Calculated properties

EAM (force field) run on NiCu₅Al₆ (space group Cmmm), (010) slab, slab thickness = 12.3 Å finished: surface energy γ = 1.20 J/m^2
PET-OMAD-S (machine-learned potential) run on MgZnS₂ (space group I4̄2d), (110) slab, slab thickness = 9.8 Å finished: surface energy γ = 0.56 J/m^2
MACE-MPA-0 (machine-learned potential) run on Tc₂P₃ (space group C2/m), (100) slab, slab thickness = 20.4 Å finished: surface energy γ = 1.01 J/m^2
HSE run on LaSeCl (space group Pnma), (100) surface, 15.0 Å film finished: surface energy γ = 0.66 J/m^2
SCAN run on dimagnesium carbide (Mg₂C) (space group Fm3̄m), (111) slab, slab thickness = 12.5 Å (remark: doubtful: it includes the strain energy of another functional's geometry) finished: surface energy γ = 1.00 J/m^2
HSE run on Mg₆AuGa (space group I4/mmm), (100) slab, slab thickness = 7.4 Å (remark: doubtful: it includes the strain energy of another functional's geometry) finished: surface energy γ = 0.64 J/m^2
MACE-MPA-0 (machine-learned potential) run on V3CoNi2Si3 (space group P3m1), (11-20) surface, 3.7 Å film finished: surface energy γ = 1.64 J/m^2
r²SCAN run on TiNi₃Zn₂ (space group P3̄m1), (101̄0) slab, slab thickness = 3.5 Å finished: surface energy γ = 2.02 J/m^2